{"compound": "SnSiO4", "space_group": "P21, no. 4", "system": "+5.4% [100]/[010] shear strain", "method": "PBEsol", "electron band mass [m₀]": 0.53}
{"compound": "BaInO2I", "space_group": "Cmcm", "method": "r2SCAN+D3(BJ)", "electron band mass [m₀]": 0.40}
{"compound": "half-Heusler titanium cobalt antimonide", "space_group": "F-43m, no. 216", "system": "P = 4 GPa", "method": "rev-vdW-DF2", "electron band mass [m₀]": 2.17}
{"compound": "cubic CsO4Cl", "space_group": "F-43m", "system": "+1% uniaxial strain along [110]", "method": "PBE", "electron band mass [m₀]": 0.57}
{"compound": "TlKNa2F6", "space_group": "Fm-3m, no. 225", "method": "PBEsol", "electron band mass [m₀]": 0.66}
{"compound": "Zr2PbBaO6", "space_group": "Pmm2, no. 25", "method": "PBEsol", "electron band mass [m₀]": 0.68}
{"compound": "AlGaCu2O4", "space_group": "P-3m1, no. 164", "system": "in the Cu2InAlO4 lattice", "method": "rSCAN", "electron band mass [m₀]": 0.50}
{"compound": "KScTi2O6", "space_group": "Amm2", "method": "r2SCAN", "electron band mass [m₀]": 2.98}
{"compound": "ZnCdMgO3", "space_group": "P3m1, no. 156", "system": "-1% (11-20) biaxial strain", "method": "LDA", "electron band mass [m₀]": 0.21}
{"compound": "SnAl2MgO6", "space_group": "R32, no. 155", "system": "P = 4 GPa", "method": "r2SCAN", "electron band mass [m₀]": 0.37}
{"compound": "Sn5Ge3O8", "space_group": "Imm2", "system": "+1.5% biaxial strain in the (001) plane", "method": "rVV10", "electron band mass [m₀]": 0.31}
{"compound": "MgZn2In2O6", "space_group": "R3m", "system": "+2.4% biaxial strain in the (0001) plane", "method": "PBEsol", "electron band mass [m₀]": 0.18}
{"compound": "ZrAl2MgO6", "space_group": "P4/mmm, no. 123", "method": "r2SCAN", "remark": "doubtful", "electron band mass [m₀]": 0.71}
{"compound": "TaAlPb2O6", "space_group": "P4/mmm, no. 123", "system": "-0.5% (001) biaxial strain", "method": "PBEsol", "remark": "doubtful", "electron band mass [m₀]": 0.42}
{"compound": "ilmenite-type ZnGeO3", "space_group": "R-3", "system": "at 4.5 GPa", "method": "GLLB-SC", "electron band mass [m₀]": 0.28}
{"compound": "GaTlF4", "space_group": "I-4m2, no. 119", "method": "revPBE", "electron band mass [m₀]": 0.67}
{"compound": "PdNaKH4", "space_group": "I-4m2, no. 119", "method": "LDA", "electron band mass [m₀]": 0.62}
{"compound": "m-hafnium dioxide", "method": "WC", "electron band mass [m₀]": 1.27}
{"compound": "Zn2CdMgO4", "space_group": "Amm2, no. 38", "system": "-1.6% [010] uniaxial strain", "method": "PBEsol", "remark": "doubtful: differences from other cells or methods may come from unequal k-meshes, smearings or other settings", "electron band mass [m₀]": 0.17}
{"compound": "magnesium metagermanate", "space_group": "Cm, no. 8", "system": "+1% uniaxial deformation along [100], cell otherwise fixed", "method": "PBEsol", "remark": "doubtful: the gap is so narrow that the bands may be inverted", "electron band mass [m₀]": 0.23}
{"compound": "hafnium titanate", "space_group": "P-4m2, no. 115", "system": "P = 6 GPa", "method": "r2SCAN", "remark": "doubtful", "electron band mass [m₀]": 1.15}
{"compound": "In4P2AsSb", "space_group": "P-4m2, no. 115", "system": "P = 8 GPa", "method": "PBEsol", "remark": "doubtful: the gap is so narrow that the bands may be inverted", "electron band mass [m₀]": 0.03}
{"compound": "Ba2SrTi3O9", "space_group": "Cmmm", "method": "PBE", "electron band mass [m₀]": 0.57}
{"compound": "PHF2", "space_group": "P212121, no. 19", "system": "+2% (001) biaxial strain", "method": "r2SCAN+D3(BJ)", "remark": "doubtful", "electron band mass [m₀]": 0.83}
{"compound": "Sn3Ge2SiN8", "space_group": "Pm, no. 6", "method": "revTPSS", "electron band mass [m₀]": 0.18}
{"compound": "HfZrPb2O6", "space_group": "P4/mmm, no. 123", "method": "r2SCAN", "remark": "doubtful", "electron band mass [m₀]": 0.29}
{"compound": "MnCd3Te4", "space_group": "Pmm2, no. 25", "system": "+3% (001) biaxial strain", "method": "r2SCAN+rVV10", "electron band mass [m₀]": 0.13}
{"compound": "yttrium orthotantalate", "space_group": "P-4m2, no. 115", "method": "r2SCAN", "remark": "doubtful", "electron band mass [m₀]": 0.74}
{"compound": "Al2GaScN4", "space_group": "P3m1, no. 156", "method": "AM05", "electron band mass [m₀]": 0.92}
{"compound": "MgSrO2", "space_group": "P4/mmm, no. 123", "method": "r2SCAN+rVV10", "electron band mass [m₀]": 0.30}
{"compound": "SnGe3O8", "space_group": "C2/m", "system": "+1% uniaxial strain along [001]", "method": "PBEsol", "electron band mass [m₀]": 0.23}
{"compound": "Ti2ZrBa3O9", "space_group": "Pmm2, no. 25", "system": "+2% uniaxial deformation along [001], cell otherwise fixed", "method": "r2SCAN", "electron band mass [m₀]": 0.82}